First-principles data

PET-OMat-S (machine-learned potential) predicts that Hf3ZrTi2N6 [P4/mmm, tetragonal] has an atomic volume of 11.2 Å^3/atom.
SCAN+rVV10 predicts that MoB3 [R-3m, rhombohedral] (+0.8% biaxial strain in the (0001) plane) has an atomic volume of 9.2 Å^3/atom.